Computed values

Formula & Symmetry & Case & Theory & Remark & Defect formation energy [eV] \\
\hline
B1 Ni6 Sn2 & Fm3̄m, No. 225 & B_{Ni}⁰, 36-atom cell, chemical potentials of the pure elements & optB86b-vdW & doubtful: it includes the strain energy of another functional's geometry & 1.11 \\
Bi4 Rh1 & C2/m, No. 12 & Nᵢ⁰, Rh-rich environment, 30 atoms per supercell & optB86b-vdW & doubtful: it includes the strain energy of another functional's geometry & 1.86 \\
As1 Ga6 P5 & P2, No. 3 & V_{Ga}⁰ (next to 1 As and 3 P), 24-atom cell, chemical potentials of the pure elements & SCAN & doubtful: it includes the strain energy of another functional's geometry & 4.21 \\
Mg11 Ni1 Sr1 & C2/m, No. 12 & V_{Mg}⁰ (next to 12 Mg, 1 Ni and 1 Sr), 52-atom cell, chemical potentials of the pure elements & HSE06 hybrid DFT & doubtful: it includes the strain energy of another functional's geometry & 0.86 \\
Hg1 S1 Te4 Zn4 & Cm, No. 8 & Znᵢ⁰, 30-atom cell, chemical potentials of the pure elements & r2SCAN meta-GGA & - & 1.53 \\
Hf5 Ni1 Sb3 & P6₃/mcm, No. 193 & V_{Ni}⁰, 36-atom cell, chemical potentials of the pure elements & MS1 & doubtful: it includes the strain energy of another functional's geometry & 1.26 \\
Ga8 S1 Se6 Te1 & P3m1, No. 156 & V_{Se}⁰ (site 3 of 6), 48-atom cell, chemical potentials of the pure elements & r2SCAN+D3(BJ) & - & 3.34 \\
Ca₂NBr (calcium nitride bromide) & R3̄m, No. 166 & V_{Ca}⁰, 28-atom cell, chemical potentials of the pure elements & PET-OMat-S (machine-learned potential) & - & 4.92 \\
Rh3Co & P63/mmc & neutral Co vacancy, 24-atom cell, Co-rich & DFT (PBEsol) & - & 1.75 \\
Ag1 Cu4 Pd1 Sn2 & Pm, No. 6 & Sn_{Pd}⁰, 32-atom cell, chemical potentials of the pure elements & optPBE-vdW & doubtful: it includes the strain energy of another functional's geometry & 2.41 \\
Ti2TaRuAl4 & Pmm2 & neutral Al vacancy (site 1 of 4), 32-atom cell, from the pure elements & r2SCAN meta-GGA & - & 2.68 \\
WPd12In3 & P4/mmm & neutral Pd vacancy (site 3 of 5), 32-atom cell, from the pure elements & LAK & doubtful: it includes the strain energy of another functional's geometry & 0.80 \\
Sc4AsTe4 & C2/m & neutral Sc vacancy (next to 2 As and 4 Te), 27-atom cell, from the pure elements & DFT-LDA & doubtful: it includes the strain energy of another functional's geometry & 3.26 \\
Ga1 Ti2 Zn1 & P4/mmm, No. 123 & Ga_{Ti}⁰, 32-atom cell, chemical potentials of the pure elements & r2SCAN+D3(BJ)-ATM & - & 0.41 \\
F1 S2 Sn1 Sr1 & P4/nmm, No. 129 & V_{Sn}⁰, 40-atom cell, chemical potentials of the pure elements & r2SCAN meta-GGA & doubtful & 2.49 \\
Al4 Ga1 Se7 & Pmn2₁, No. 31 & Al_{Se}⁰ (site 1 of 4), 24-atom cell, chemical potentials of the pure elements & DFT (PBEsol) & - & 1.48 \\
La2 Ni1 S1 & Cmcm, No. 63 & Sᵢ⁰, 32-atom cell, chemical potentials of the pure elements & DFT (PBEsol) & doubtful: it relaxed to a cell whose proportions differ from the given one's by over 8% & -2.73 \\
LiO & P-6m2 & neutral Li vacancy (site 1 of 2), 48-atom cell, O-rich & r2SCAN+D3(BJ) & - & 0.78 \\
Cr3 Ga2 Mn1 & P4mm, No. 99 & Cr_{Mn}⁰, 24-atom cell, chemical potentials of the pure elements & r2SCAN meta-GGA & doubtful: the cells may be in different spin or electronic states, so their differences needn't come from the stated change & -0.07 \\
Mo3 N4 V1 & P6̄m2, No. 187 & Hᵢ⁰, 32-atom cell, chemical potentials of the pure elements & HSE06 hybrid DFT & doubtful: it includes the strain energy of another functional's geometry & 1.20 \\
CsYCdBr6 & P312 & neutral Li interstitial, 27-atom cell, from the pure elements & r2SCAN meta-GGA & doubtful: the cell's symmetry or starting geometry may have kept it from a lower structure & -0.23 \\
BaSr2ZnF8 & P2/m & neutral Sr vacancy, 36-atom cell, from the pure elements & AM05 & doubtful: it includes the strain energy of another functional's geometry & 12.76 \\
Bi2 Cs5 Cu1 & R3̄m, No. 166 & V_{Bi}⁰, 32-atom cell, chemical potentials of the pure elements & optB88-vdW & doubtful: it includes the strain energy of another functional's geometry & 3.61 \\
Ag1 Ca2 Pd3 Sb4 & P4̄m2, No. 115 & Ca_{Pd}⁰ (5-fold site), 30-atom cell, chemical potentials of the pure elements & r2SCAN meta-GGA & - & 1.17 \\